compound, space group, case, method, remark, result
zircon-type lutetium vanadate, "I4_1/amd, #141", "substitutional S on the O site (S(O)), 1 out of 24", HSE06 hybrid DFT, -, substitution energy 4.00 eV
HfTeHI, R3m, -, HSE06+D3(BJ), -, calculated band gap 2.04 eV
La2Au3GaAl4, P-4m2, "neutral La vacancy, 30-atom cell", r2SCAN meta-GGA, -, density of states within about 0.4 eV of the Fermi level 0.435 states/eV per atom
Ge1 Ru1 Ta1(11-20) surface, "P-6m2, #187", slab thickness = 4.3 Å, PBEsol+DMFT, -, largest lasting moment of a d shell in the paramagnet 0.083 μB; largest instantaneous moment of a d shell 1.530 μB; mass enhancement of the quasiparticles 1.083
Na2ThF6, P-31m, "(11-20) surface, 5.6 Å film", r2SCAN+D3(BJ)-ATM+SOC, -, electron affinity 1.59 eV
Cd5 Pb1 S6, "C2/m, #12", -, r2SCAN meta-GGA, -, formation energy -0.73 eV/atom
Li2TiN2, P-3m1, -, GW (G0W0@r2SCAN), -, calculated smallest direct gap 2.627 eV
Mo1 O6 Y3, "R-3, #148", -, r2SCAN meta-GGA, -, largest spin moment on one atom 1.987 μB
Al2 In3 Sb5, "Cm, #8", "neutral antisite In on the Al sublattice (In(Al)) (site 1 of 2), relative to the pure elements, supercell of 30 atoms", r2SCAN meta-GGA, -, formation energy -0.03 eV
Mn1 Zn1 Zr2, "P4/mmm, #123", "neutral vacancy on the Zn sublattice (V(Zn)), relative to the pure elements, supercell of 32 atoms", DFT (PBEsol), -, formation energy 1.29 eV
LuIrSn, P-62m, -, DFT (PBEsol), -, density of states within about 0.2 eV of the Fermi level 0.550 states/eV per atom
As1 S2 Tl1, "P-1, #2", "two-dimensional (2D) nanosheet, thickness 1 layer", HSE12, -, ionization energy 5.54 eV
RhPtGe2, Pmn21, "(010) surface, 11.1 Å film", r2SCAN+rVV10, doubtful: it includes the strain energy of another functional's geometry, surface energy 2.30 J/m2
Ga1 Mn1 Sn1, "I4/mmm, #139", -, PET-OMat-S (machine-learned potential), -, bulk modulus 58 GPa
Ga2 Pd7 Sc1, "I4/mmm, #139", -, PET-OMAD-S (machine-learned potential), -, elastic constant C44 46.88 GPa; Poisson's ratio (Hill average) 0.363; longitudinal speed of sound in a polycrystal 4.612 km/s; transverse speed of sound in a polycrystal 2.140 km/s; elastic Debye temperature 286.0 K
Co2TlSe2, I4/mmm, "(101) surface, 7.3 Å film", DFT (PBEsol), -, mean distance to the nearest neighbour 2.379 Å; distance between the film's outermost nuclei 5.942 Å; shortest distance between two atoms 2.228 Å
avogadrite (potassium fluoborate), -, "(100) slab, slab thickness = 8.6 Å", HISS, -, ionization energy 11.01 eV
Cl2 Cs2 F4 Ti1(010) surface, "C2/m, #12", slab thickness = 10.3 Å, r2SCAN meta-GGA, -, ionization energy 7.44 eV
Mg3Cd2ZnSe6, P3m1, "Bi substituting for Se (next to 1 Mg and 3 Zn), 1 in 24", LDA+U, "doubtful: the moment doesn't fit the electron count, so bands are partly filled on this k-mesh", calculated widest gap near the Fermi level 0.480 eV; calculated gap between filled and empty levels 0.000 eV
Cr1 Rh3(0001) surface, "P6_3/mmc, #194", slab thickness = 4.2 Å, r2SCAN meta-GGA, doubtful, mean distance to the nearest neighbour 2.599 Å; distance between the film's outermost nuclei 2.104 Å; shortest distance between two atoms 2.599 Å
Nb2 Si2 Ti1(100) surface, "P4/mbm, #127", slab thickness = 10.0 Å, HSE06 hybrid DFT, doubtful: it includes the strain energy of another functional's geometry, surface energy 3.11 J/m2
half-Heusler CaAuBi(110) surface, -, slab thickness = 9.7 Å, DFT-LDA, -, work function 3.31 eV
Mn1 P4 Ru1, "P2/m, #10", -, PBEsol+DMFT, -, largest lasting moment of a d shell in the paramagnet 1.102 μB; largest instantaneous moment of a d shell 2.063 μB; mass enhancement of the quasiparticles 2.300
Sr4PbO6, R-3c, -, HSE06 hybrid DFT, -, median energy of the optical transitions 9.403 eV